Q: What does HSEsol give for a Sb-on-Rh substitution in RhMgF6 (R-3) (substituted fraction x = 1/4)?
A: The theoretical largest gap near EF is 2.443 eV, the theoretical HOMO-LUMO gap is 0.052 eV, the total magnetization of the cell is 2 Bohr magnetons and the largest single-site spin moment (m_max) is 0.504 Bohr magnetons.

Q: What does DD-RSH-CAM give for a neutral Mo-on-W antisite in WMo2Se2Te4 (P-6m2) (36-atom cell)?
A: The theoretical largest gap near EF is 0.732 eV and the theoretical HOMO-LUMO gap is 0.732 eV.